Simulation summary

MgSn₂GeO₄, 2D slab / r2SCAN (remark: doubtful: the cell and its end members may not have kept one structure) / E_mix (reference: MgSn₃O₄ and MgGe₃O₄ sheets of the same type): 7.550 meV atom⁻¹